DFT results

MACE-MPA-0 (machine-learned potential) gives MnNi2Al3 in P4/mmm a bulk modulus B0 of 130 GPa.